First-principles data

When V9Te2Se6 (P1, #1) is calculated with DFT-LDA, the calculated band gap is 0.00 eV.
We ran HSE06 hybrid DFT on a (010)-oriented surface of Pt5Rh6Ta (Cmmm, #65) (11.6 Å film) and found that its calculated band gap is 0.00 eV.
We ran DFT (PBEsol) on NiCo3Ti2SiGe3 (P1, #1) and found that its calculated band gap is 0.00 eV.
We ran HSE06 hybrid DFT on RhPt3 (I4/mmm) and found that its calculated band gap is 0.00 eV.